Computed values

r2SCAN+U run on Ra2BaCoO4(O2) in C2/c, No. 15 finished: bulk modulus = 51 GPa
r2SCAN+U run on WMoO4 in P-6m2 finished: bulk modulus = 90 GPa
r2SCAN run on YTcRu in Cmcm finished: bulk modulus = 177 GPa
r2SCAN run on Cu2Te2Se in P-1, No. 2 finished: bulk modulus = 37 GPa
r2SCAN run on cubic RuTe2 finished: bulk modulus = 120 GPa
r2SCAN+rVV10 run on CaV2W4S12 in P-31m, No. 162 finished: bulk modulus = 63 GPa
r2SCAN+rVV10 run on Hf3TeSe2 in P-62m finished: bulk modulus = 129 GPa
r2SCAN+rVV10 run on ordered Ge0.5Si0.5As in R3m, No. 160 finished: bulk modulus = 37 GPa
r2SCAN run on Sc15Ru20In4Ga in I4/m, No. 87 finished: bulk modulus = 162 GPa
r2SCAN run on HfNb4Mo in P-3m1 finished: bulk modulus = 172 GPa
r2SCAN+rVV10 run on InSbSe in P3m1, No. 156 finished: bulk modulus = 25 GPa
r2SCAN run on Co2Ni5Si14 in C2/m finished: bulk modulus = 181 GPa
r2SCAN run on WP in P42mc, No. 105 finished: bulk modulus = 258 GPa
r2SCAN run on AgGa2Ge2As5 in C2, No. 5 finished: bulk modulus = 67 GPa
r2SCAN+rVV10 run on ordered Ga1.25Al0.75Se3 in R3m, No. 160 finished: bulk modulus = 39 GPa
r2SCAN run on Sn4O7 in P21/c, No. 14 finished: bulk modulus = 64 GPa
r2SCAN+D4 run on BiAsO3 in P-1, No. 2 finished: bulk modulus = 36 GPa
r2SCAN run on ScW2B6 in R-3m finished: bulk modulus = 281 GPa
r2SCAN run on Fe5TiO9 in Cc, No. 9 finished: bulk modulus = 201 GPa
r2SCAN run on HgZnAsBr in Pna21, No. 33 finished: bulk modulus = 13 GPa
r2SCAN run on BaAlGe in P63/mmc, No. 194 finished: bulk modulus = 49 GPa
r2SCAN run on coesite (SiO2) finished: bulk modulus = 105 GPa; vs lab value: bulk modulus 96.3 GPa (coesite)
r2SCAN+rVV10 run on Cu2ZnI4 in I-42m, No. 121 finished: bulk modulus = 27 GPa
r2SCAN run on MnTi4(PO4)6 in R-3 finished: bulk modulus = 117 GPa
r2SCAN+rVV10 run on Ag3NbSe4 in P-43m, No. 215 finished: bulk modulus = 25 GPa
r2SCAN run on Sc5Zr4TiCo5Ni5As10 in R3m, No. 160 finished: bulk modulus = 144 GPa
r2SCAN run on HfZr2TiO8 in P-1, No. 2 finished: bulk modulus = 229 GPa
r2SCAN+rVV10 run on Zn2(BF4)As in C2 finished: bulk modulus = 31 GPa
r2SCAN+rVV10 run on MoSb2O6 in P-1 finished: bulk modulus = 56 GPa
r2SCAN+rVV10 run on Cu2HgSiTe3Se in Cm, No. 8 finished: bulk modulus = 59 GPa
r2SCAN run on LiVFeGe in F-43m, No. 216 finished: bulk modulus = 67 GPa
r2SCAN+rVV10 run on NaBaBi in P-62m, No. 189 finished: bulk modulus = 27 GPa